Calculated properties

Formula; Symmetry; System; Functional; Remark; Result
Al-substituted rutile TiO₂ (8-f.u. supercell, 2 Al_Ti, 1 oxygen vacancy); -; lowest-energy config. found, (001) film, ε_biaxial = +2%, SG Cm, ideal rutile axes a ≤ b; GGA-PBEsol; the same calculation in PBEsol on the r2SCAN+rVV10 structure missed its lab check; "electronic dielectric constant along a 5.31; ion-clamped dielectric constant along b 5.31; optical dielectric constant along the c axis 6.40"
gaseous BMe2(NH2); -; name: aminodimethylborane; CCSD(T)//ωB97X-D3(BJ); -; vertical ionization energy 10.60 eV
HfN; Fm-3m; Au migration by the vacancy mechanism, on Hf's site, paired with a vacancy of Hf; PBEsol on r²SCAN geometries; not checked against measurements; binding energy of the solute–vacancy pair (positive values mean binding) 0.92 eV
clean Si(001)-2×1; -; "reaction SiH3CH3(g) → SiH2CH3* + H* (dissociative adsorption; SiH2CH3 goes to the As atom and H to the Si atom) at the two atoms of one dimer (bare Si and bare As), 2.36 nm² cell"; transition-state theory on rev-vdW-DF2//r²SCAN+rVV10; r2SCAN+rVV10 missed its lab check on barriers; "common logarithm of the rate constant in s⁻¹ for the adsorbed reactant to cross the barrier at 800 °C 9.2; common logarithm of the rate constant in s⁻¹ for the adsorbed reactant to cross the barrier at 1000 °C 9.6"
CH3C(CH2)NCCHN adsorbed on Ni-terminated δ-Ni2Si(100) (axes b < a < c); -; -; rev-vdW-DF2; -; "minimum adsorbate–surface C–Ni distance 1.95 Å; minimum adsorbate–surface N–Si distance 1.80 Å; minimum adsorbate–surface N–Ni distance 1.91 Å; longest carbon-carbon bond length in the adsorbate 1.51 Å; max. C-N bond length (adsorbate) 1.38 Å"
hydroxylated monoclinic HfO₂(1̄11) with terminal and bridging OH densities of 2.3 and 2.3 nm⁻² respectively; -; band of the O-H stretch of OH bonded to two Hf (one mode per cell) at the reacting site before the step O-HfCl3* + H2O → O-HfCl2(OH)* + HCl (earlier: HfCl4 binds at O-H and loses Cl as HCl), 1.3 nm² supercell; r²SCAN+rVV10; not checked against measurements; infrared band strength per cell for out-of-plane polarisation 1.9 km/mol
the gas-phase ligand exchange HfF4 + Al(CH3)3 → Hf(CH3)F3 + Al(CH3)2F; -; -; CCSD(T)//ωB97X-D3(BJ); not checked against measurements; enthalpy of reaction at 298 K 8.8 kJ mol⁻¹
the reaction AlBr2* → AlBr* + Br* on Al/Sc-terminated Al3Sc(111); -; -; harmonic transition-state theory on rev-vdW-DF2; this method missed its lab check on barriers; "log10(k_f/s⁻¹) at 200 °C 11.3; log10(k_f/s⁻¹) at 300 °C 11.5; log10(k_f/s⁻¹) at 400 °C 11.7; log10 of the reverse rate constant in s⁻¹ at 300 °C, per site at unit coverages 10.1"
Si-Ge bond oxidation by HO₂⁻(aq) (Si(OSiH₃)₃-GeH₃ cluster, model for SiGe under native oxide); -; microsolvated by 3 additional H2O, c(etchant) = 1 mol/L, oxidation in multiple steps; ωB97M-V/SMD//B3LYP-D4; "this method missed its lab check; the change with temperature is unreliable; ωB97M-V's barriers for Ge and SiGe are far above those from measured etch rates"; "free energy of activation ΔG_act (80 °C, max. rise from reactants or any prior minimum) 44.8 kJ mol⁻¹; log₁₀(k_TST/s⁻¹) per bond (80 °C, [etchant] = 1 M) 6.2"
a-InGaZnO₄ at a low density of 5.53 g/cm³; -; "Ga atom (bonded to 4 O; 3.87 Å from the defect) at an O vacancy holding one H (charge +1; as H on metal; the missing O was bonded to 3 Ga and 1 Zn; nearest metals Ga at 2.1 Å, Zn at 2.2 Å, Ga at 2.4 Å, Ga at 2.5 Å and Ga at 3.1 Å)"; LAK on r²SCAN geometries; "such values missed their lab check; a learned potential made the glass; the structure isn't a minimum in HSE06"; quadrupole interaction constant C_Q of the ⁷¹Ga nucleus 15.8 MHz
GaN(0001) with 75% of the surface Ga atoms terminated by OH and 25% by H₂O, after adsorption of 1.9 HCl/nm²; -; surface unit cell of 1.05 nm²; HSE06//r²SCAN+rVV10; "a rebuilt layer, which a real surface needn't reach; the polar slab has an unscreened field; the starting surface has a lower form"; "VBM of the upper half of the slab vs. vacuum -7.77 eV; CBM of the slab's upper half vs. vacuum -3.45 eV"
ZrO₂ with the monoclinic P21/c structure, Ga acceptors on 6.25% of the cation sublattice, O-site vacancies (1.56%) providing charge compensation; -; film constrained in plane to the (001) net of the polar phase, biaxially strained by +2%, own lowest-energy orientation, alloy modeled by one Zr₃₀Ga₂O₆₃ SQS; r²SCAN+rVV10; -; "average dynamical charge of Ga, Born (transverse) 3.49 e; average dynamical charge of Zr, Born (transverse) 5.26 e; average dynamical charge of O, Born (transverse) -2.61 e"